{"compound": "RhZn2Ga", "space_group": "P21/m", "method": "PET-OMAD-S (machine-learned potential)", "isotropic shear modulus μ (Hill approximation) [GPa]": 45.62, "E_VRH [GPa]": 122.9, "νH": 0.346, "polycrystalline longitudinal sound velocity [km/s]": 4.605, "speed of sound (shear waves, polycrystal) [km/s]": 2.232, "Debye temperature from elastic constants [K]": 311.7}
{"compound": "Y₂ScAu₂ (101) surface", "space_group": "P4/mbm", "system": "11.8 Å film", "method": "HSE12", "remark": "doubtful: it includes the strain energy of another functional's geometry", "surface energy γ [J m⁻²]": 1.21}